Simulation summary

clean Co(0001) compared with amorphous SiO<sub>2</sub> with an OH density of 4.1 nm⁻², initial uptake of MoCl5 after the inhibitor 3-hexyne (100 Pa; a layer with a one-molecule gap in each cell wherever it stays), precursor partial pressure 10 Pa by transition-state theory on rev-vdW-DF2//r2SCAN+rVV10 (no better than guessing on published processes) (remark: this method missed its lab check on sticking probabilities; first steps on ideal surfaces, not a film's selectivity; one patch of a glass that a learned potential made; the slab has a lower form; this approach missed its lab check on selectivity; uptake on Co(0001) may be too high; uptake on SiO2 may be too low) -> log10 of the uptake rate on Co(0001) over that on SiO2 (250 °C) 2.0